Computed values

At the r2SCAN+rVV10 level, Cu2 Ge1 Se4 Sr1 [No. 23] shows an enthalpy of formation of -0.8 eV per atom.